Crystal & Symmetry & System & Theory & Remark & Computed band gap [eV] \\
\hline
LaPrPt10 & Immm & - & hybrid DFT (HSE06) & - & 0.00 \\
ordered Mg1.5Zn0.5CuSi & P3m1 & - & hybrid DFT (HSE06) & - & 0.00 \\
PbCd3TeSSe2 & Cm & - & evGW0@PBEsol & - & 2.08 \\
HfSeTe & P3m1 & - & HSE06+D3(BJ) & - & 0.30 \\
CsCl-type KH & - & ε_biax = +2.4% in the (001) plane & DFT (PBEsol) & - & 1.95 \\
Pt5ZnSe & P4/mmm & - & HSEsol & - & 0.00 \\
Mg4Ag3Ga & P4/mmm & - & rVV10 & - & 0.00 \\
SrMgCu2Si2 & P-3m1 & - & hybrid DFT (HSE06) & - & 0.00 \\
CaMnRhAsP & Imm2 & - & DFT (PBEsol) & doubtful: it relaxed to a cell whose proportions differ from the given one's by over 8% & 0.00 \\
Sr2PBr & I4_1/amd & - & hybrid DFT (HSE06) & - & 2.00 \\
Rb2HOBr & P2_1/m & [001] axis strained uniaxially by +1% & DFT (PBEsol) & - & 3.41 \\
Sc2SnS4 & C2/m & - & DFT (PBEsol) & doubtful: the gap is so narrow that the bands may be crossed or inverted & 0.14 \\